crystal & space group & system & theory & remark & result & experiment \\
\hline
CdIn2GeN4 & I-42m & - & DFT (r2SCAN) & - & a 4.969 Å; lattice constant c 9.274 Å; theoretical density 6.826 g/cm³; average nearest-neighbor distance 1.992 Å & - \\
trigonal Al$_{2}$BAs$_{3}$ & P3m1, no. 156 & [0001] axis strained by +1%, remaining dimensions unchanged & MS2 & - & calculated smallest direct gap 0.943 eV & - \\
ZnGeO3 & Pmma & - & r²SCAN+rVV10 & doubtful: two programs disagree under rVV10 & calculated electronic band gap 1.58 eV & - \\
CaAlAs & I4/mmm & - & hybrid DFT (HSE06) & without LO-TO splitting & highest phonon wavenumber at q = 0 (without LO–TO splitting) 255 1/cm & - \\
trigonal PtAgNaF$_{6}$ & P312, no. 149 & - & SevenNet-0 (machine-learned potential) & - & E$_{f}$ -1.62 eV per atom & - \\
Cu3Ni & P63/mmc & - & DFT (LDA) & - & density of states N(E) averaged over approximately E$_{F}$ ± 0.2 eV 0.468 states/eV per atom & - \\
rhombohedral GeTe & - & - & DFT (r2SCAN) & doubtful: two programs disagree under PBEsol & κ$_{l}$,avg (300 K) 3.406 W/mK; κ$_{L}$ (⊥ c, 300 K) 4.181 W/mK; orientation-averaged phonon thermal conductivity at 300 K for isotopically pure material 3.509 W/mK & thermal conductivity = 3 W/(m K) (1e+21 carriers per cm³, 300 K, lattice part, pristine, p-type), thermal conductivity = 7 W/(m K) (300 K) \\
tetragonal HgPb$_{4}$S$_{3}$Se$_{2}$ & I4mm, no. 107 & - & HSEsol & - & atomic volume 25.7 Å^3/atom & - \\
rock-salt MgSe & Fm-3m & +3.6% uniaxial strain along [001], other dimensions held & DFT (PBEsol) & - & lowest optical-branch frequency at the BZ center (negative for an imaginary mode) 118.3 1/cm; mean electronic dielectric constant ε$_{∞}$ 6.669; long-wavelength refractive index n$_{∞}$ averaged over polarisation directions 2.583; optical birefringence (extraordinary minus ordinary) 0.024 & unstrained MgSe (rock salt, Fm-3m): refractive index = 2.44 (at 589 nm); unstrained MgSe (rock-salt, Fm-3m): electronic permittivity = 5.95 \\
MgWN2 & P63mc & - & BEEF-vdW & - & E$_{f}$ -0.54 eV per atom & - \\
trigonal Rh$_{3}$As$_{2}$ & P$\bar{3}$m1, no. 164 & - & rMS-RPBEl & - & atomic volume 15.5 Å^3/atom & - \\
monoclinic CoSi$_{2}$N$_{2}$S$_{2}$ & C2/m, no. 12 & external pressure of 2 GPa & revTPSS & - & calculated electronic band gap 0.36 eV & - \\